In2Ga6TeSe7 (P3m1), +3.6% shear strain between [1-100] and [0001] / DFT-LDA / electron effective mass m* 0.07 m_e
PbZn5STe5 (No. 156) / r2SCAN meta-GGA / electron effective mass m* 0.75 m_e
MgZnZr4O10 (No. 38) / DFT (PBEsol) / electron effective mass m* 1.75 m_e
Cs2SnPbCl3Br3 (No. 6), at a pressure of 1.5 GPa / LAK / electron effective mass m* 0.23 m_e
Al4Te2SeS (No. 6) / PBE+D3(BJ) / electron effective mass m* 0.50 m_e
half-Heusler TaFeSb, +3% axial strain in the [110] direction / DFT (PBE) / electron effective mass m* 0.35 m_e
Na2CuP (Cmcm), +2.4% uniaxial strain along [100] / BLYP+D3 / electron effective mass m* 0.25 m_e
BeZnSeTe (No. 156) / LDA+SOC / electron effective mass m* 0.19 m_e
Ge2TeSe, sheet, -1% uniaxial strain along a shortest lattice vector / RPBE (remark: doubtful) / electron effective mass m* 0.17 m_e
Sn2PbSiO8 (No. 119) / DFT (PBEsol) (remark: doubtful: the gap is so narrow that the bands may be inverted) / electron effective mass m* 0.13 m_e
Sr2H3I (No. 164) / DFT-LDA / electron effective mass m* 0.40 m_e
Cs2AuCuO2 (No. 12) / PBE+U+D4 (remark: doubtful) / electron effective mass m* 1.11 m_e